compound  symmetry  case  method  remark  result
NbMoSeTe3  P3m1  -1.5% biaxial strain in the (0001) plane  rVV10  doubtful: two programs disagree under rVV10  net spin moment 0.07 μB/atom
Sr4P3N  Cm  -  HSE06 hybrid DFT  -  formation energy from the elements -0.79 eV per atom
AlGa$_3$PSb$_3$  Cm, #8  -1% equibiaxial strain in (010)  PET-OMat-S (machine-learned potential)  -  total energy per atom referenced to zero strain 1.960 meV/atom; average in-plane stress (tensile positive) -1.129 GPa
Hg5SSeTe3  R3m, no. 160  +1% axial strain in the [0001] direction  DFT-LDA  -  total energy per atom referenced to zero strain 0.579 meV/atom; tension-positive uniaxial stress 0.602 GPa